Calculated properties

## β-silver gallium oxide, (100)-oriented surface, 13.6 Å thick film
optB86b-vdW results
calculated band gap: 0.21 eV
experimental value: bulk AgGaO2 (β, cristobalite structure, Pna21): band gap 2.18 eV

## Fe7Co in Fm-3m
HSE06 results
density of states within about 0.4 eV of the Fermi level: 0.533 states/eV per atom
spin polarisation near the Fermi level: -62.85 %
largest spin moment on one atom: 2.910 μB

## Al₅NP₃As in Imm2, No. 44, (010)-oriented surface, 7.5 Å thick film
PBEsol results
electron affinity: 4.19 eV

## ordered In₀.₂₅Ga₀.₇₅S in R3m, No. 160, Sn replacing Ga (Sn_{Ga}) (site 1 of 3), 1/12 substitution
r²SCAN+D3(BJ) results
remark: doubtful: the moment doesn't fit the electron count, so bands are partly filled on this k-mesh
calculated widest gap near the Fermi level: 0.903 eV
calculated gap between filled and empty levels: 0.000 eV